- AlScSi2O7 (space group C2): PBEsol average electron effective mass 1.49 mₑ
- ordered Sn0.25Si0.25Ge0.5O2 (space group P2/m): r2SCAN+D3(BJ) (remark: doubtful: the differences between the cells may be largely numerical noise or rounding) average electron effective mass 0.26 mₑ
- alpha-Sb2O3: r2SCAN+D3(BJ) average electron effective mass 0.56 mₑ
- ordered Hf0.25Ti0.75O2 (space group Cm), -2.25% biaxial (001) strain at constant perpendicular cell length: GFN1-xTB (tight binding) average electron effective mass 1.87 mₑ
- HfPtS4 (space group P3m1): LDA (VWN) average electron effective mass 0.54 mₑ
- BaNa2S2 (space group P-3m1), on the lattice of BaAg2S2: PBEsol average electron effective mass 0.64 mₑ
- zinc-blende CdTe, in the HgTe lattice: AM05 average electron effective mass 0.06 mₑ; vs expt.: unstrained CdTe (F-43m): electron mass 0.11 m_e (298 K)
- GeSi2O6 (space group C222), +1% uniaxial deformation along [001], cell otherwise fixed: LDA average electron effective mass 0.54 mₑ
- Bi2Al4O9 (space group Pbam), +2% biaxial strain in the (001) plane, other dimensions held: PBEsol average electron effective mass 0.58 mₑ
- Ge2N2O (space group Imm2), +3% [010] uniaxial strain: GLLB-SC average electron effective mass 0.34 mₑ
- HfZrO4 (space group Pc), at 2.5 GPa: PBE average electron effective mass 1.45 mₑ
- KAgO (space group I4/mmm), +3% shear strain between [110] and [001]: r2SCAN average electron effective mass 0.62 mₑ
- ordered PbHf0.5Ti0.5O3 (space group Fm-3m): PBEsol (remark: doubtful) average electron effective mass 0.76 mₑ
- PbSrHfSnO6 (space group Pmmm): vdW-DF-cx (remark: doubtful) average electron effective mass 0.52 mₑ
- smithsonite (ZnCO3), P = 15 GPa: r2SCAN average electron effective mass 0.77 mₑ
- tetragonal HfO2, biaxially strained by +3% in the (001) plane: AM05 average electron effective mass 0.71 mₑ